Crystal; System; Theory; Remark; O 1s core ionization energy (relative to the vacuum level of the surface with no adsorbate, calibrated using one experimental peak) [eV]; XPS chemical shift of O 1s from the substrate component [eV]
silanol-terminated SiO2 (α-cristobalite, (101) face) with 4.9 single ≡Si–OH sites per nm²; "surface O atom (bonded to Si; 2.8 Å below the adsorbate-free surface's top heavy atom) beside adsorbed atomic F, coverage = 0.61/nm2"; HSE06 ΔSCF on r²SCAN+rVV10 geometries; "its lab check passed, but had no case like this; at best metastable, as a reacted form is lower; a bond of the surface opens; less sure, as electrons probably drifted into a level that the hole pulls down; about the mean of a spin-split line"; 537.30; -0.65
fluorine-terminated m-HfO2(001) with a bridging F density of 7.6 nm⁻²; "O atom (bonded to H and C; donating an H bond to O) of intact adsorbed acetic acid, coverage = 0.95/nm2"; PBEsol ΔSCF on r²SCAN+rVV10 geometries; "its lab check passed, but had no case like this; one of several forms of this termination; the surface is metastable, as it has a lower form"; 539.22; 2.70